r2SCAN meta-GGA run on AlGaAg6Sr2 (space group C2/m, no. 12) finished: L* (CIELAB colour) = 86, a* (CIELAB colour) = -2, b* value = 2, chroma C* = 2
r2SCAN meta-GGA run on Al2Pd2Mg (space group P4/mbm, no. 127) finished: bulk modulus K = 128 GPa